Calculations on Sr-alloyed rock-salt CaO containing 2 Sr in place of Ca per 16 formula units (one quasi-random cell, stress-free, space group Fmmm) with r²SCAN+rVV10 (remark: not checked against measurements) yield a CN_eff(Ca) of 6, a largest Ca displacement magnitude u$_{max}$ from ideal positions of 0.04 Å and a largest O displacement magnitude u$_{max}$ from ideal positions of 0.10 Å.